Computed values

At the r2SCAN level, Tm6Cu16Al7 (Fm-3m) shows a theoretical density of 8.25 g/cm^3, an energy relative to competing phases of -15 meV per atom and a N(EF) of 0.45 per eV per atom.